Calculated properties

According to DFT (r2SCAN), Ge:Te (Fd-3m, [Te] = 6.8×10²⁰ cm⁻³, 1.56% of Ge sites) (periodic array of neutral dopants, at the undoped r2SCAN lattice, no spin-orbit coupling, conduction band edge taken at L) (remark: the same calculation in HSE06 missed its lab check; the band edge that is followed isn't the host's outermost in this method) has a calculated change in the band gap (undoped host with as many electrons in jellium) of -0.012 eV.
At the PBEsol (partly with r2SCAN force constants) + T-matrix and Boltzmann transport level, As on B's site in BN (space group F-43m) (charge +1, 1 unpaired electron, no free-carrier scattering, 1e20 defects/cm³) (remark: the same calculation in r2SCAN missed its lab check on dopants that give free carriers; the defect's scattering is probably a little low; leaves out scattering by the defect's spin or reorientation; from a small supercell, whose images affect the defect strongly) shows a lattice thermal conductivity at 300 K (with only the defect's force-constant change) of 465 W/(m K).
According to ωB97M-V//ωB97X-D3(BJ), the gas-phase conversion of ZrCl<sub>4</sub> to Zr(OOH)Cl<sub>3</sub> via protonolysis by H<sub>2</sub>O<sub>2</sub> with release of HCl (remark: this method missed its lab check on activation energies; the saddle lies below the separated products) has an activation enthalpy at 298 K (from separated reactants, singlet path) of -4.6 kJ/mol.
At the DFT (r2SCAN) level, O<sub>2</sub> as a molecular interstitial in an amorphous InGaZnO<sub>4</sub> model obtained by cooling at 3 K ps⁻¹ (at a site beside a void where it rests at charge 0 as a triplet O2 molecule, with O bonded to no metal, and O bonded to no metal, Fermi level at the conduction band minimum, against O2 gas) (remark: a learned potential made the glass; not checked against measurements, and a related check on crystals missed; without dispersion; one site in one model) shows a formation energy (charge 0) of 0.45 eV, a formation energy (charge -1) of 0.09 eV and a formation energy (charge -2) of -0.10 eV.
At the PBE0-D3(BJ)//ωB97X-D3(BJ) level, the gas-phase dipolar dissociation e⁻ + InCl<sub>2</sub>(NC<sub>4</sub>H<sub>8</sub>) → InCl(NC<sub>4</sub>H<sub>8</sub>)⁺ (ion–neutral complex) + Cl⁻ + e⁻ (ligand: pyrrolidino) (remark: not checked against measurements) shows a thermochemical threshold energy at 0 K of 5.00 eV.
According to RPBE on rescaled r2SCAN geometries, a freestanding nanowire (growth direction [100], diameter 1.26 nm) of Mo (space group Im-3m) (25 atoms per repeat) (remark: not checked against measurements) has an excess energy over the bulk crystal (0 K) of 0.889 eV/atom and an excess energy per nominal surface area (0 K) of 2.82 J/m².
At the DFT (PBEsol) level, the band of the antisymmetric deformation of SiH3 bonded to Ge (2 modes per cell) at the reacting site after the step SiH3Cl(g) → SiH3* + Cl* (at neighbouring atoms of two dimers in one row (bare Ge and bare Ge)) on otherwise H-terminated Si(001)-2×1 (2.4 nm² cell) (remark: the product may have lower forms) shows a harmonic wavenumber (intensity-weighted mean) of 883 cm-1.
At the rev-vdW-DF2 level, star-C4 adsorbed on Al/Ni-terminated NiAl(110) (star-C4: three bare carbon atoms around a fourth) shows a net Bader charge on the adsorbate of -3.40 e, a work function change on adsorption (one adsorbate per 0.94 nm²) of 0.13 eV and a highest harmonic wavenumber of the adsorbate of 1044 cm-1.
According to HSE06 ΔSCF on r2SCAN+rVV10 geometries, a Cl atom (bonded to Hf; accepting an H bond from O; Cl-Hf 2.41 Å; one of 2 alike) of intact adsorbed HfCl4 on low-cristobalite SiO<sub>2</sub> (101) facet terminated by single silanols at 4.9/nm² (coverage 0.61 per nm²) (remark: its lab check passed, but had no case like this) has a core-level Cl 2p3/2 binding energy (from the vacuum level of the adsorbate-free surface, calibrated to one measured line) of 204.42 eV.
At the RPBE at r2SCAN's lattice level, interstitial C in wurtzite AlN (space group P63mc) (charge -2, Cs symmetry) shows a bond length C-N (at the defect) of 1.538 Å.
At the r2SCAN-D4//ωB97X-D3(BJ) level, the gas-phase dissociation RhMe(CO) → RhMe + CO (remark: not checked against measurements; a ground state's spin is unsure) shows a bond dissociation energy at 0 K of 2.46 eV.
According to RPBE ΔSCF on r2SCAN+rVV10 geometries, an F atom (bonded to Ta, and to Ru of the surface) of intact adsorbed TaF5 on Ru(0001) surface with a 1/4 ML p(2×2) oxygen adlayer in hcp hollow sites (coverage 0.99 per nm²) (remark: its lab check passed, but had no case like this) has a core-level F 1s binding energy (from the Fermi level, calibrated to one measured line) of 684.45 eV.
At the transition-state theory on ωB97M-V//r2SCAN+rVV10 level, tricarbonyl(trimethylenemethane)ruthenium adsorbed on a full inhibitor layer of (dimethylamino)trimethylsilane (bound by SiMe3(NMe2) + H* → SiC3H9* + C2H7N; 2.5 per nm²), less one molecule per cell, on amorphous HfO2 with 6.7 OH per nm² (1.19 nm² cell, gas at 10 Pa) (remark: not checked against measurements; one patch of a glass that a learned potential made; with estimated vibrations) shows a log10 of the equilibrium fractional coverage by the intact molecule, ignoring reactions (250 °C) of -6.3.
According to HSE06+rVV10 on r2SCAN+rVV10 geometries, one Al atom on free-standing monolayer 1H-MoS2 with a vacancy of one Mo and three of its S neighbours (cut from the upper face) (remark: the same calculation in r2SCAN+rVV10 missed its lab check; the top is a crossing of two electronic states) has an energy relative to the free atom (at the transition state for passing through) of -4.41 eV and an energy relative to an adatom on the pristine sheet (at the transition state for passing through) of -2.73 eV.
At the HSE06 on r2SCAN geometries (VASP) level, Ti_Ga at the ESF on the (111) plane in AsGa (space group F-43m) (charge +1) (remark: not checked against measurements; uncertain by about 0.005 eV from the potential step across the fault) shows a segregation energy (on the site nearest the fault plane, negative if bound, from the side of the polar fault on which the guest's energy is lower) of -0.046 eV and a segregation energy (on the lowest site near the fault, negative if bound, from the side of the polar fault on which the guest's energy is lower) of -0.064 eV.
According to RPBE ΔSCF on r2SCAN+rVV10 geometries, an F atom (in F2S; bonded to S; one of 2 alike) of reacted SF6 (split into F2S (on Ta) and 4 × F (on Ta)) on adsorbate-free cubic-phase TaN(100) with structural distortion (coverage 0.65 per nm²) (remark: its lab check passed, but had no case like this; the thin slab distorts; the surface is metastable, as it has a lower form; the slab is probably too thin, so it may be 0.4 eV off; other products may be lower) has a core-level F 1s binding energy (from the Fermi level, calibrated to one measured line) of 685.97 eV.
According to rev-vdW-DF2//r2SCAN+rVV10, the reaction Hf(NMe2)4 → Hf(NMe2)3* + NMe2* (Hf(NMe2)4 = tetrakis(dimethylamido)hafnium) on bare C54-TiSi2(001) (1.57 nm² cell) (remark: r2SCAN+rVV10 missed its lab check on barriers; the slab has a lower form) has an activation barrier (from the adsorbed state) of 0.58 eV and a transition-state energy (relative to the separated reactants) of -2.61 eV.
At the r2SCAN+rVV10 level, RuCp2 adsorbed on fluorinated rutile SnO2(110), with 4.7 terminal F and 4.7 bridging F per nm² (coverage 0.78 per nm², intact) (remark: the gap nearly closes, so it's sensitive to the cell and method) shows a net Bader charge on the adsorbate of 0.83 e, a vacuum level shift on adsorption of -3.32 eV and a magnitude of the adsorbate's Hirshfeld spin moment of 0.85 μB.
According to hybrid DFT (HSE06), P on Si's site in HfSiO4 (space group I41/amd) (net spin 0 μB at charge +1 and 1 μB at charge 0) (remark: one charge is never the lowest (negative U); the carrier changes its orbital on the way; from an extrapolated curve; such barriers missed their lab check, and real ones can be far lower) has a classical capture barrier from the configuration-coordinate curves (electron capture at charge +1) of 0.52 eV, a Marcus capture barrier (electron capture at charge +1) of 0.51 eV and a Marcus capture barrier (hole capture at charge 0) of 1.06 eV.
According to r2SCAN+rVV10, the reaction Si2H6(g) → Si2H5* + H* (dissociative adsorption) at the two atoms of one dimer (bare Ge and bare Ge) on clean 2×1 surface of pseudomorphic Si<sub>0.5</sub>Ge<sub>0.5</sub>(001) with the Si in-plane lattice parameter (in-plane strain −2.0%) (2.36 nm² cell) (remark: one random arrangement of the alloy) has a length of the new Si-Ge bond in the product of 2.38 Å and a length of the new H-Ge bond in the product of 1.54 Å.
According to r2SCAN ΔSCF on r2SCAN+rVV10 geometries, a C atom (in C2F3O2; bonded to 3 F and C) of reacted CF3COOH (split into C2F3O2 (on Si) and H (on N)) on amorphous Si3N4 with 4.3 NH2 and 4.3 NH per nm² (coverage 0.86 per nm²) (remark: not checked against measurements; one small patch, and a learned potential made the glass; the surface is metastable, as it has a lower form; other products may be lower; less sure, as electrons probably drifted into a level that the hole pulls down) has a core-level C 1s binding-energy shift (relative to C bonded to 3 F and C in gaseous CF3COOH) of -1.95 eV and a final-state (screening) part of the C 1s shift (relative to C bonded to 3 F and C in gaseous CF3COOH) of -1.09 eV.
According to r2SCAN-D4//ωB97X-D3(BJ), the dipolar dissociation (DD) channel e⁻ + SF<sub>5</sub>Br → Br⁻ + [SF<sub>5</sub>]⁺ + e⁻ (gas phase) (remark: not checked against measurements) has a thermochemical threshold energy at 0 K of 8.29 eV.
At the LAK on r2SCAN geometries level, an O atom (bonded to 2 In and 2 Zn; 3.18 Å from the defect) at an O vacancy holding one H (charge -1; as H on metal; the missing O was bonded to 4 In; nearest metals In at 1.9 Å, In at 2.2 Å, In at 2.3 Å, In at 2.7 Å and Zn at 2.9 Å) in amorphous In-Zn oxide (In:Zn = 1:2) (remark: such values missed their lab check; a learned potential made the glass; it may ionize in a larger cell; metals trap two of the electrons, and in HSE06 such forms are almost never as stable as charge +1; the sign means little, as η is near 1) shows a quadrupole coupling C_Q of ¹⁷O of 1.95 MHz.
According to r2SCAN with HSE06 band edges + a hydrogenic model with r2SCAN's band mass, a substitutional Cl impurity at the O site in rhombohedral AlLaO<sub>3</sub> (space group R-3c) (in the growth that favours it most, with chemical potentials relative to the elements of -3.44 eV for Cl and -5.45 eV for O) (remark: not converged with the cell's size; not checked against measurements) has a formation energy with Fermi level at valence band top (charge 0) of 4.99 eV.